Simulation summary

tetragonal CuCo₄ in I4/m was studied in PET-OMat-S (machine-learned potential), where its ΔHf equals 0.09 eV/atom. Within PBEsol, MgLaPd in P-62m is found to have a ΔHf of -0.62 eV/atom. Within r2SCAN, tetragonal ordered ZnGe₀.₅Si₀.₅P₂ in I4̄ is found to have a ΔHf of -0.34 eV/atom. monoclinic ordered Hf₀.₂₅Ti₀.₇₅Si₀.₅Ge₀.₅ in Pm was studied in PET-MAD-S 1.6 (machine-learned potential), where its ΔHf equals -0.72 eV/atom.